Calculated properties

Formula; Space group; System; Functional; Remark; Result
α-cristobalite SiO2(101) with 4.9 single silanols per nm²; -; band of the bend of OH bonded to Ga and Si (one mode per cell) at the reacting site before the step Ga-O-H* + HfCl4 → Ga-O-HfCl3* + HCl (earlier: GaMe3 binds at O-H and loses Me as CH4, then H2O replaces the grafted group's Me with OH, releasing CH4 (twice)), 1.6 nm² cell; r2SCAN+rVV10; -; assigned motion's contribution to the vibrational band 72 %
uncovered monoclinic HfO2 (001); -; etch step PF3(g) → F (on 2 Hf) + PF2 (on 1 Hf and 1 O), with the surface's Hf-O parted (PF3 breaking its P-F bond), 1.06 nm² slab cell; transition-state theory on HSE06-D3(BJ)//r2SCAN+rVV10; "not checked against measurements; the surface is metastable, as it has a lower form"; "log10 of the surface reaction rate constant in s⁻¹ at 25 °C, from the adsorbed state 11.4; log10 of the surface reaction rate constant in s⁻¹ at 250 °C, from the adsorbed state 11.7; log10 of the surface reaction rate constant in s⁻¹ at 600 °C, from the adsorbed state 11.9"
amorphous oxide with a metal composition of In:Ga:Zn = 5:1:6; -; "O atom (bonded to 1 In and 3 Zn; 3.95 Å from the defect) at an O vacancy with one H 2.1 Å away (charge -1; as H on metal; the missing O was bonded to 2 In and 2 Zn; the metals nearest to the vacant site are In at 1.4 Å, Zn at 2.2 Å, Zn at 2.6 Å, Zn at 2.7 Å and In at 2.7 Å)"; HSE06 on r2SCAN geometries; "such values missed their lab check; a learned potential made the glass; the structure isn't a minimum in HSE06; it may ionize in a larger cell; metals trap two of the electrons, and in HSE06 such forms are almost never as stable as charge +1"; ¹⁷O quadrupole coupling C_Q (eQV_zz/h) 2.77 MHz
amorphous CaMgSi2O6; -; reaction Mg-O + NH3 → Mg-NH2 + H-O of one molecule with one Mg-O bond, at one 2.1 Å bond picked for a low transition state, with the attacked Mg bonded to 5 O, and the leaving O to 1 Si, 2 Mg and 1 Ca at angles of 94°, 96° and 163° to the bond; r2SCAN+rVV10; "this method missed its lab check on reaction energies; a learned potential made the glass; other bonds change too; the search is unsure in glasses with a metal"; "ΔG of reaction at 25 °C, 1 bar per gas 0.91 eV; ΔG of reaction at 400 °C, 1 bar per gas 1.54 eV; ΔG of reaction at 900 °C, 1 bar per gas 2.34 eV"
single Ga adatom on Cl-terminated Si(111) (one Cl per surface Si atom); -; -; PBEsol; the same calculation in r2SCAN+rVV10 missed its lab check on barriers; lowest hopping diffusion barrier 0.170 eV
ZrSiO4; I41/amd; P on Si's site, charge 0, spin 1/2, about Cs symmetry, nucleus: Zr with 8 O at 2.19 to 2.33 Å, with the most spin; PBEsol on HSE06 geometries; "hardly checked against measurements for such a metal; this charge is never the stable one; not a gapped ground state in this method; the orbital term is left out, and may be large; the isotropic part lacks core polarization"; ⁹¹Zr dipolar hyperfine term T (A∥ = a_iso + 2T) 17.7 MHz
Mo; Im-3m; ordered alloy with Mn on 1 of 16 Mo sites, neutral Mo15Mn cell of symmetry Pm-3m, in tension along [100], other stresses relaxed; RPBE; -; "true tensile stress at 12.5% strain 24.3 GPa; true tensile stress at 15% strain 23.4 GPa"
cubic Y2O3; -; Al_Y–O_i pair, ground-state configuration in each charge state; HSE06; not checked against measurements; "(2+/0) CTL above the VBM 1.01 eV; pressure coefficient of ε(+2/0) − EV -12 meV/GPa; ∂(E_CBM − ε(+2/0))/∂P 40 meV/GPa"
the aqueous cleavage of the Ga-N bond of Ga(OH)2(H2O)-NHGa(OH)2(H2O) (a cluster model of GaN) by acetic acid; -; 3 further explicit waters, etchant at 1 mol/L, a path on which the metal first binds the new group; LC-ωPBE-D3(BJ)/SMD//B3LYP-D4; "this method missed its lab check; the change with temperature is unreliable; the metal has fewer neighbors than in many solids, so may react far more easily than its film; the metal may hold too few waters; ωB97M-V's barriers on metals are below measured ones; forms with a further bridge, which can be much lower, were left out"; log10(k_Eyring/s⁻¹) per bond at 80 °C with 1 mol/L etchant 4.0
ferroelectric LiTaO3; -; Co_Ta defect; HSE06; "a further charge may be stable; this method missed its lab check"; lowest value of q among the stable charge states -3 e
AlN; -; Na_Al defect, charge +1, spin 3/2, about C3v symmetry, nucleus: Al with 4 N at 1.87 to 1.88 Å, 1.88 Å from the atom with the most spin, mean of 6 alike; HSE06; the isotropic part lacks core polarization; "isotropic ²⁷Al HFCC -9.16 MHz; ²⁷Al anisotropic hyperfine constant b (A∥ = a + 2b) 0.31 MHz"
orthorhombic TiSi; Pnma; helium hopping between interstitial positions, in the direction of most rapid transport, [010]; RPBE + harmonic transition-state theory on rescaled r2SCAN geometries and vibrations; not checked against measurements; "log₁₀ D (D in m²/s) at 100 °C -11.4; log₁₀ D (D in m²/s) at 400 °C -9.4; log₁₀ D (D in m²/s) at 800 °C -8.5; activation energy for diffusion from the Arrhenius slope at 400 °C 0.32 eV; log₁₀[D₀/(m² s⁻¹)] at 400 °C -7.0"
reaction Rh(acac)(cod)* → Rh(cyclo[CCH2CH2CHCHCH2CH2CH])(acac)* + H* on Rh(211) precovered with 11.2 H per nm²; -; 1.78 nm² cell, acac: acetylacetonate, cod: 1,5-cyclooctadiene; r2SCAN+rVV10//rev-vdW-DF2; "the same calculation in rev-vdW-DF2 missed its lab check on clean surfaces' barriers; the slab's lower magnetic state isn't used"; "energy barrier for the surface reaction from the adsorbed initial state 0.28 eV; transition-state energy relative to the gas-phase reactant -2.78 eV"
diamond (C); -; Be_C–Be_C pair, charge +1, spin 1/2, about Cs symmetry, nucleus: Be with 6 C at 1.60 to 1.97 Å and 1 Be at 1.84 Å, part of the defect, 3.22 Å from the atom with the most spin; DD-PBE0 on HSE06 geometries; -; "isotropic hyperfine coupling constant for ⁹Be 0.24 MHz; axial component b of the beryllium-9 hyperfine tensor (A∥ = A_iso + 2b) -1.08 MHz; CQ(⁹Be) 1.74 MHz; spin density integrated over the atom's Voronoi cell 0.019 electrons"
amorphous In-Zn oxide (In:Zn = 1:2); -; "O atom (bonded to 1 In and 3 Zn; 3.13 Å from the defect) at interstitial H (charge -1; as H on metal; nearest metals Zn at 1.9 Å, In at 1.9 Å, Zn at 1.9 Å, Zn at 3.2 Å and Zn at 3.2 Å)"; r2SCAN; "not checked against measurements; a learned potential made the glass; usually not the lowest form at this charge; includes a lasting rearrangement of the glass; without the cell's charged background, about 0.2 eV higher per unit of positive charge; with the core hole its sign may differ"; "initial-state chemical shift of the O 1s binding energy from its mean in the defect-free film -0.05 eV; initial-state O 1s core-level binding energy shift relative to the same atom in the defect-free structure 0.07 eV"
amorphous In-Zn oxide (In:Zn = 2:1); -; "O atom (bonded to 3 In; 3.69 Å from the defect) at interstitial H (charge -1; as a hydroxyl; nearest metals In at 2.6 Å, In at 2.8 Å, In at 2.8 Å, In at 2.8 Å and In at 3.2 Å)"; LAK on r2SCAN geometries; "such values missed their lab check; a learned potential made the glass; it may ionize in a larger cell; metals trap two of the electrons, and in HSE06 such forms are almost never as stable as charge +1; includes a lasting rearrangement of the glass"; ¹⁷O quadrupole coupling C_Q (eQV_zz/h) 4.34 MHz
4H-SiC; -; C_Si–Cl_C pair, 4H polytype, charge +2, spin 1/2, on the hexagonal site of Si and the quasi-cubic site of C, about Cs symmetry, nucleus: Si with 4 C at 1.87 to 1.92 Å, 2.8 Å from the atom with the most spin, mean of 2 alike; DD-PBE0 on HSE06 geometries; -; spin density integrated over the atom's Voronoi cell 0.010 electrons
β-Si3N4(0001) terminated with 6.0 NH2 and 6.0 NH groups per nm²; -; reaction NH2* + aniline → NHPh* + NH3 (surface group's replacement), A_cell = 1.50 nm²; HSE06-D3(BJ)//r2SCAN+rVV10; not checked against measurements; "transition-state energy above the adsorbed reactants 2.18 eV; relative energy of the TS (separated reactants = 0) 1.54 eV; reverse activation energy relative to the adsorbed products 1.67 eV; overall Ea (max. rise from any state to a later state, incl. desorption) 2.18 eV"
substitutional Si at the B site with an adjacent H adatom in a freestanding h-BN monolayer; -; -; r2SCAN+rVV10 + spin-orbit coupling; such values missed their lab check; "(+/0) CTL above the VBM -1.68 eV; ε(+1/0) vs. vacuum -7.72 eV"
a perfect crystal of L12 Al3Sc; -; pulled normal to (210) at 0 K with the lateral lattice held and no shear, in its smallest cell, which allows no slip, tension positive; RPBE; -; "normal stress at 0% strain 0.0 GPa; normal stress at 3% strain 4.3 GPa; normal stress at 6% strain 7.6 GPa; normal stress at 9% strain 9.6 GPa; normal stress at 12% strain 11.0 GPa; normal stress at 15% strain 12.2 GPa"
low-density a-InGaZnO4 model with ρ = 5.53 g·cm⁻³; -; "O atom (bonded to 2 In and 1 Ga; 2.59 Å from the defect) at interstitial H (charge +1; as a hydroxyl; nearest metals In at 2.5 Å, In at 2.6 Å, Ga at 2.9 Å, In at 3.2 Å and In at 3.5 Å)"; LAK on r2SCAN geometries; "such values missed their lab check; a learned potential made the glass"; ¹⁷O quadrupole coupling C_Q (eQV_zz/h) 4.12 MHz
6-cation-layer free-standing (0001) slab of hexagonal wurtzite ZnO (P63mc); -; 2×2 cell (36 Å²), adsorbed ion pairs at 4 per cell, F⁻ on the positive face, H⁺ on the negative face; r2SCAN+rVV10; "not checked against measurements; the relaxation didn't fully converge; unsure, as the film's gap is nearly or fully closed in r2SCAN+rVV10; without spin, though a triplet is lower in r2SCAN+rVV10; includes the effect of the field from its faces' net charge"; "slab energy in excess of the bulk crystal and free HF at 0 K, divided by the total area of both surfaces 1.015 J m-2; energy relative to bulk wurtzite (P63mc) and isolated HF at 0 K 191.0 meV per cation"
rutile GeO2; P4_2/mnm; Ir_Ge defect, ground-state configuration in each charge state; HSE06; "the supercell may bias an open shell's anisotropy; not checked against measurements"; "ε(0/-1) − E_VBM at ΔV/V = -1.5% (hydrostatic) 2.858 eV; ε(0/-1) − E_VBM at ΔV/V = +1.5% (hydrostatic) 2.757 eV; thermodynamic transition level ε(0/-1) relative to the valence band maximum under -2% biaxial strain in the (001) plane 2.934 eV; thermodynamic transition level ε(0/-1) relative to the valence band maximum under +2% biaxial strain in the (001) plane 2.713 eV; CTL (0/-1) referenced to the valence band edge at -1% strain, uniaxial loading along [100] 2.827 eV; CTL (0/-1) referenced to the valence band edge at +1% strain, uniaxial loading along [100] 2.796 eV"
CH3C(CH3)OH on the (111) surface of platinum; -; -; rev-vdW-DF2; -; "smallest bond length between C of the adsorbate and Pt of the surface 2.15 Å; length of the longest C-C bond within the adsorbed species 1.52 Å; adsorbate C–O bond length 1.40 Å"